Computed values

We ran HSE06 ΔSCF on r²SCAN+rVV10 geometries on an N atom (in C9H17N2Zr; bonded to 2 C and Zr; N-C 1.44 Å, N-Zr 2.08 Å) of the adsorbed product of the step O-H* + ZrCp(NMe2)3 → O-Zr(C5H5)(NMe2)2* + HNMe2 on HfO₂(1̄11) (monoclinic, hydroxylated, 2.3 terminal OH + 2.3 bridging OH + 2.3 H₂O per nm²) (0.76 nm⁻² coverage) (remark: not checked against measurements; the product may have lower forms) and found that its N 1s CLS relative to gas-phase ZrCp(NMe2)3 reference (N bonded to 2 C and Zr, mean over 3 atoms) is -0.52 eV.

When an Mo atom inserted into amorphous Ta₂O₅ (q = +5, mean over supercells) is calculated with DD-PBE0 on r²SCAN geometries (remark: not checked against measurements; a learned potential made the glass; a lower path may be missing; a saddle is unconfirmed), the diffusion barrier for 10 Å of travel starting at the global-minimum site is 3.31 eV.

We ran ωB97M-V//ωB97X-D3(BJ) on the gas-phase dissociation SMe⁺ (rearranged) → H2CS + H⁺ (parent molecule: methanethiyl radical) (remark: not checked against measurements) and found that its 0 K dissociation energy is 7.82 eV.

We ran rev-vdW-DF2 on the reaction Pt(CH3)3(Cp)* → Pt(CH2)(CH3)2(Cp)* + H* on Si-terminated PtSi(011) (axes b < a < c) precovered with 17.7 Pt per nm² (A = 1.58 nm²) (remark: the barrier may be far too high, as the path may not begin at the reactant's lowest pose) and found that its C-H bond length in the transition state (breaking bond) is 1.40 Å, its magnitude of the imaginary frequency at the transition state in the rigid-slab approximation is 646 cm⁻¹, its net QTAIM charge on the adsorbate in the transition state is 0.24 e and its ΔZPE‡ (forward) is -0.17 eV.